Mg3CdSeTe3 (Amm2) by DFT-HSE06 → hole effective mass (harmonic mean over directions) 0.405 m₀, enthalpy of mixing ΔH_mix from the Amm2 end members Cd4SeTe3 and Mg4SeTe3 8.614 meV per atom
ScS (P63/mmc), Ti substituting for Sc, 1 in 18 by DFT-HSE06 → electronic DOS in a window of about ±0.4 eV centered on the Fermi energy 0.397 states/eV per atom, near-EF spin polarization -3.87 %, net magnetic moment of the simulation cell (spin only) 1.245 Bohr magnetons, maximum spin magnetic moment on a single atom 1.268 Bohr magnetons